DFT results

| Compound | Case | Theory | Remark | log10 reaction rate (s⁻¹ per free site, from the gas, 1 Torr, 100 °C) | log10 reaction rate (s⁻¹ per free site, from the gas, 1 Torr, 200 °C) | log10 reaction rate (s⁻¹ per free site, from the gas, 1 Torr, 300 °C) | log10 reaction rate (s⁻¹ per free site, from the gas, 1 Torr, 400 °C) | Base-10 log of the elementary-step rate constant, in s⁻¹, from the adsorbed initial state at 100 °C | Base-10 log of the elementary-step rate constant, in s⁻¹, from the adsorbed initial state at 200 °C |
|---|---|---|---|---|---|---|---|---|---|
| α-cristobalite SiO2(101) with 4.9 single silanols per nm² | reaction O-B(NMe2)2* + H2O → O-B(NMe2)(OH)* + HNMe2 (co-reactant's ligand exchange; following O-H* + B(NMe2)3 → O-B(NMe2)2* + HNMe2; the grafted B is bonded to one O of the surface), 1.63 nm² cell | transition-state theory on r2SCAN+rVV10 | this method missed its lab check on barriers; a lower path may exist | 0.1 | 0.4 | 0.6 | 0.8 | 1.3 | 3.6 |